First-principles data

formula	space group	method	result
Ca2Ni2Ir	C2/c, #15	r2SCAN	interband ε_2 at 3 eV 11; interband ε_2 at 5 eV 4.7
Sc5SiTe5	C2/m, #12	r2SCAN+rVV10	Te 5p PDOS per atom integrated over occupied states 4.6; centroid of the occupied Te 5p PDOS (E_F = 0) -3.51 eV